Simulation summary

Cd3F2Br2Cl2 [Fmmm] (+0.5% uniaxial strain along [001]) was studied in DFT-LDA, where its volume equals 26.8 Å³/atom. Within GGA-PBEsol, TiW [Pm-3m] is found to have a lattice constant a of 3.140 Å, a density of 12.43 g/cm³, a mean distance to the nearest neighbour of 2.719 Å, a shortest distance from W to its first shell of neighbours of 2.719 Å and a longest distance from W to its first shell of neighbours of 2.719 Å. ZrPtS2Se2 [P3m1] (sheared by +0.75% between the [0001] and [1-100] axes) was studied in GGA-PBEsol (remark: doubtful: so small a gap may close between the k-points), where its calculated band gap equals 0.02 eV. GaSb [I-4m2] was studied in r²SCAN, where its volume equals 23.4 Å³/atom.